With DFT-r2SCAN, we obtain for the monoclinic Cs₄RbSiBiAs₂ (1 0 -1) surface (space group P2₁/m) a surface energy of 0.1 J/m2.
With Boltzmann equation in the hybrid HSE06, we obtain for hexagonal CsSiAsTe (space group P6₃mc) (temperature: 300) a mean lattice thermal conductivity at 300 K by the Boltzmann equation in HSE06 of 0.72 W/(m K), a lattice thermal conductivity in its worst direction at 300 K by the Boltzmann equation in HSE06 of 0.25 W/(m K), a ratio of the best direction's lattice thermal conductivity to the worst's at 300 K by the Boltzmann equation in HSE06 of 6.71, a mean width of the phonons, as a share of their frequency, at 300 K by the Boltzmann equation in HSE06 of 3.95 % and a share of the lattice thermal conductivity that is tunnelling between modes at 300 K by the Boltzmann equation in HSE06 of 13.14 %.
With strained cells' stresses (r²SCAN), we obtain for rhombohedral KTl₆In₇S₁₄ (space group R-3) (temperature: 600, bands: hse06, carriers: electrons, doping: 19) a longitudinal modulus, as AMSET was given it of 88 GPa.
Calculations on monoclinic SrIF₅ (space group Cm) with PBE0 yield a magnetic moment of 0.0 μB/atom.